DFT results

The (11-20) facet of trigonal GeSi4C (space group P3m1) (5.4 Å film) was studied in MS2, where its density of states within about 0.2 eV of the Fermi level equals 0.201 states/eV per atom. Within DFT (PBEsol), the (010) facet of orthorhombic HfZrTiN3 (space group Imm2) (4.5 Å film) (remark: doubtful) is found to have a density of states within about 0.2 eV of the Fermi level of 0.496 states/eV per atom. A thin (100)-oriented layer of TiNbO4 (about 10 Å thick ({110} on the underlying tetragonal axes), with Se for the outermost O) was studied in DFT (PBEsol), where its density of states within about 0.2 eV of the Fermi level equals 0.517 states/eV per atom, its spin polarisation near the Fermi level equals 19.22 % and its largest spin moment on one atom equals 0.539 μB. Within DFT-LDA, the (11-20) facet of L11 CoPt (space group R-3m) (6.7 Å film) is found to have a density of states within about 0.2 eV of the Fermi level of 1.381 states/eV per atom, a spin polarisation near the Fermi level of -62.86 % and a largest spin moment on one atom of 1.966 μB.